* monoclinic RbKTiO₂(O₂) (Cc): HSE06 calculated band gap 4.94 eV
* trigonal ordered PdTe₁.₅S₀.₅ (P3̄m1): r2SCAN+rVV10 formation energy -0.27 eV/atom
* K2Pd2V2OS7 (P21), (10-1) surface: r2SCAN+U+rVV10 surface energy 0.71 J/m2
* orthorhombic BaScHfAsSe₃ (Pnma), (1 0 0) facet: the study of adsorption in HSE06 (starting from r2SCAN's structures) adsorption energy of CO by HSE06 -0.53 eV
* rhombohedral Gd₂O₃ (R3̄m), (0001) facet: r2SCAN surface energy 0.35 J/m2
* orthorhombic Ru₇RhGe₁₂ (P2₁2₁2): r2SCAN bulk modulus 179 GPa
* orthorhombic CsAuTe (Pmma): HSEsol formation energy -0.76 eV/atom
* rhombohedral HfPt₆Ag (R3m): r2SCAN volume 15.9 Å³/atom
* orthorhombic Th₂P₂Te (Pnma): r2SCAN formation energy -1.51 eV/atom
* hexagonal Sc₂GeSe (P6₃/mmc): r2SCAN formation energy -1.41 eV/atom
* monoclinic BiCu₂₄As₇SeS₃₁ (Cm): r2SCANh formation energy -0.30 eV/atom
* delafossite YCuO₂ (R3̄m): r2SCAN+U bulk modulus 126 GPa
* rhombohedral ZnGe(BO₃)₂ (R3̄): DD-r2SCANH with spin-orbit coupling excess of the least direct gap over the band gap by DD-r2SCANH 0.12 eV
* rhombohedral Sc₂Hf₈Sn₂N₉ (R3̄m): r2SCAN bulk modulus 184 GPa
* Bi4Si3S12 (I-43d): r2SCAN+rVV10 formation energy -0.46 eV/atom
* tetragonal K₂SrNi₄Ge₄ (I4/mmm): r2SCAN+rVV10 net magnetic moment 0.00 μB/atom
* tetragonal LiZnAsO₄ (I4̄): r2SCAN volume 12.8 Å³/atom
* orthorhombic ThTe₂ (Pnma): HSE06 calculated least direct gap 0.53 eV, calculated band gap with spin-orbit coupling 0.22 eV
* BaThW4Si4C2 (P4/mmm): PBEsol formation energy -0.35 eV/atom
* cubic Fe₃Rh₄Al (Im3̄m): r2SCAN largest atomic moment 3.42 μB, magnetisation 1.45 T, size of the spin polarisation at Fermi level 72 %, lead of parallel spins over the best other order 14.6 meV per magnetic atom
* La4Pt6O19 (Pn-3), neutral O vacancy, O-rich: r2SCAN formation energy 1.82 eV
* triclinic Y₈AlSi₂O₁₆(AsO₄) (P1): r2SCAN volume 12.8 Å³/atom
* orthorhombic TlGaO₃ (Pnma): DD-RSH-CAM with spin-orbit coupling calculated excess of the least direct gap over the band gap by DD-RSH-CAM 0.00 eV
* hexagonal Ba₃Nb₂VO₉ (P6₃mc): HSE06 calculated band gap 1.24 eV